Within HSE06 on r2SCAN+rVV10 geometries, monoclinic (P21/c) Hf0.5Zr0.5O2 (clamped to the polar phase's (011) plane at +2% biaxial strain, in its own lowest orientation, one quasi-random Hf16Zr16O64 cell) (remark: not checked against measurements) is found to have a calculated band gap E$_g$ of 5.7 eV.

the reaction Ru(cyclo[CH2CHCHCHCHCH])(CO)3* → Ru(CO)3* + cyclo[CH2CHCHCHCHCH]* on Ru/Si-terminated CsCl-type RuSi(110) was studied in r2SCAN+rVV10//rev-vdW-DF2 (remark: this method puts whole depositions too far uphill), where its reaction energy relative to isolated adsorbed species, without coadsorbate interactions equals -0.79 eV.

Within PBEsol on rescaled r2SCAN geometries, He bound to the Ru vacancy in ruthenium aluminide [Pm$\bar{3}$m, #221] (remark: not checked against measurements) is found to have a common logarithm of the vacancy content per matrix atom that puts half of the He in He–vacancy complexes at 100 °C of -41.4, a common logarithm of the vacancy content per matrix atom that puts half of the He in He–vacancy complexes at 400 °C of -22.9 and a common logarithm of the vacancy content per matrix atom that puts half of the He in He–vacancy complexes at 800 °C of -14.4.

the gas-phase ion-pair formation e⁻ + SnBrI2 → SnI2⁺ (rearranged) + Br⁻ + e⁻ was studied in CCSD(T)//ωB97X-D3(BJ) (remark: not checked against measurements), where its minimum energy thermochemically required for the reaction at 0 K equals 7.03 eV.